Simulation summary

When Hf4PtSi3 (Pm) is calculated with WC, the average DOS within approximately ±0.2 eV of the Fermi level is 0.585 states/eV per atom.